Simulation summary

Cu$_{2}$NiSiO$_{5}$ (1 1 -1) (C2/m, #12) (outermost layer Cu, subsurface Cu and O, from the bulk band edges) was studied in r2SCAN+U, where its EA equals 4.41 eV.
Within r2SCAN with HSE06 band edges, interstitial H in Cs2UO2(P2O7) (Pmmn) (in the growth that favours it most) is found to have a formation energy ΔE$_{f}$ with the Fermi level at the center of the bandgap of 0.06 eV.
Te on As's site in Ti2Ir2BiAs (Pm) (site 1b at 0.62 0.5 0.39, in the growth that favours it most) was studied in r2SCAN with HSE06 band edges (remark: further charges may be stable), where its formation energy ΔE$_{f}$ with the Fermi level at the center of the bandgap equals 0.12 eV.
Within DFT (r2SCAN), the random-alloy phase of Ta$_{0.75}$Hf$_{0.25}$B$_{2}$ (P6/mmm, #191) is found to have an alloy formation energy relative to the end members of -4.2 meV/atom, an alloy interaction parameter of -0.067 eV per shared site, a crystal density of 12.05 g/cm³ and a relative volume of mixing ΔV$_{mix}$/V$_{Vegard}$ of -0.2 %.
P on Se's site in Ge4Se9 (Pca21) (site 4a at 0.18 0.54 0.81) was studied in r2SCAN+rVV10 with HSE06 band edges, where its N$_{unpaired}$ (q = +1) equals 0.00, its N$_{unpaired}$ (q = 0) equals 1 and its N$_{unpaired}$ (q = -1) equals 0.00.
Within r2SCAN+U, the (01-12) surface of Sr3CaMnO6 (R-3c) (ending in half a plane of SrCa over O) is found to have a local moment on the manganese atoms nearest the surface of 2.61 μB.
The (0 0 1) facet of sodium neodymium osmium oxide NaNd$_{2}$OsO$_{6}$ (P2$_{1}$/c, #14) (outermost layer a half layer of Nd, subsurface O, O, O, NaOs, O, O, O, 2 Nd and O) was studied in DFT (r2SCAN), where its displacement of surface neodymium atoms away from the middle of the slab equals -0.38 Å.
Aluminum at the germanium position (AlGe) in rubidium gold germanide Rb$_{3}$AuGe$_{4}$ (Pmmn, #59) (Wyckoff site 4e at 0.25, 0.64, 0.17, growth conditions giving the lowest defect formation energy) was studied in r2SCAN with HSE06 band edges, where its formation energy ΔE$_{f}$ with the Fermi level at the center of the bandgap equals 1.07 eV.